Calculated properties

Compound	Space group	System	Theory	DOS within ~0.4 eV of EF [states/eV per atom]
Sc6Ga2N	Fm-3m	mercury dopant on a gallium site, 1/8 substitution	r²SCAN+SOC	0.835
NaBa3Ru2O9	P-3m1	Cs substituting for Ba (site 1 of 2), 1 in 6	DFT (PBEsol)	0.579